Calculated properties

Q: What does HSE06 hybrid DFT give for Cd4MgS4Se (space group R3m)?
A: The density is 4.420 g/cm³, the mean distance to the nearest neighbour is 2.530 Å, the lattice constant a is 4.166 Å, the lattice constant c is 51.07 Å and the mean distance from the Mg site to its 4 nearest neighbours is 2.492 Å.